Simulation summary

fluorinated m-HfO₂(-111) slab with 18.3 F atoms per nm² of surface, surface Hf atom (bonded to 3 O and 4 F, and to I of the adsorbate; 1.9 Å below the adsorbate-free surface's top heavy atom) beside reacted HfI4 (split into HfI3 (on F) and I (on Hf)), coverage 0.76 × 10¹⁴ cm⁻² by PBEsol ΔSCF on r2SCAN+rVV10 geometries (remark: its lab check passed, but had no case like this; the surface is metastable, as it has a lower form; other products may be lower; less sure, as electrons probably drifted into a level that the hole pulls down; less sure for a transition metal in a compound) => ΔE_B(Hf 4f7/2) relative to the substrate line 0.39 eV